trigonal ordered PtS0.5Se1.25Te0.25 (P3m1), neutral vacant sulfur site (VS) (site 1 of 2), 36-atom cell, from the pure elements by HSE06+D3(BJ) (remark: doubtful: it includes the strain energy of another functional's geometry) -> formation energy 2.42 eV